compound; theory; remark; ΔrE for separately adsorbed species [eV]
AlH₂I* → AlH₂* + I* on Cu(111); r2SCAN+rVV10//rev-vdW-DF2; this method puts whole depositions too far uphill; 0.00